Computed values

Substitutional Pd on the Ag site (next to 8 Ca) in Ca6IrAg5 (C2/m, No. 12) (1 of 15 replaced) was studied in SevenNet-l3i5 (machine-learned potential), where its substitution energy equals -0.62 eV.

VFeSb(11-20) (P63/mmc, No. 194) (8.7 Å thick) was studied in PBEsol+DMFT, where its max. long-lived d moment (PM state) equals 1.383 μ_B, its maximum equal-time d-shell moment equals 2.142 μ_B and its quasiparticle mass enhancement equals 2.171.

Within HSE, substitutional Hg on the Al site (next to 10 Al) in LaMnAl11 (P-1, No. 2) (1 of 22 replaced) is found to have a substitution energy of 0.48 eV.

A sheet of AlGeTe3 (P-31m) (2 layers) was studied in r²SCAN, where its average electron effective mass equals 0.23 m_e.